Simulation summary

With DFT-r2SCAN, we obtain for a neutral Zr vacancy defect in Zr2TaGe2 (P4/mbm, no. 127) (supercell of 40 atoms) a near-Fermi-level density of states (DOS, window half-width ≈ 0.4 eV) of 0.496 states/eV per atom.